Calculated properties

According to RPA@PBEsol//r2SCAN+rVV10, ZrCl4 adsorbed on bare anatase TiO2(101) (coverage 0.86 per nm², intact) (remark: not checked against measurements) has an energy of adsorption, negative when adsorption is favorable of -2.33 eV.
According to r2SCAN+rVV10, CH₂F₂ adsorbed on clean cubic TaN(100) (distorted) (non-dissociative adsorption, θ = 0.65 nm⁻²) (remark: this method missed its lab check; the thin slab distorts; the surface is metastable, as it has a lower form) has an energy of adsorption, negative when adsorption is favorable of -0.62 eV.